Computed values

Within rev-vdW-DF2, MoSSe bilayer (SeMoS/SMoSe from the bottom) at the half-way registry between AbA BcB and AbA CaC (compressed along the stacking direction at 8 GPa, stacking written bottom first, anions in caps) (remark: not checked against measurements; sensitive to the choice of valence shells) is found to have an energy (enthalpy) relative to AbA BcB stacking of 62.12 meV per unit cell and an interlayer spacing between the facing atomic planes of 2.587 Å.

a bilayer of WSSe (S-W-Se from the bottom) on WSSe (Se-W-S from the bottom) in AbA AbA stacking (under a vertical pressure of 4 GPa, sites lettered from the bottom, anions in capitals) was studied in rev-vdW-DF2 (remark: not checked against measurements; sensitive to the choice of valence shells), where its energy (enthalpy) relative to AbA BcB stacking equals 208.86 meV per unit cell and its interlayer spacing between the facing atomic planes equals 3.271 Å.